MoSe6ICl6 (P-1, no. 2) / r2SCAN+U+rVV10 / nearest neighbours (Se–Se) 2.30 Å / nearest neighbours (Mo–Cl) 2.34 Å / nearest neighbours (Se–I) 2.76 Å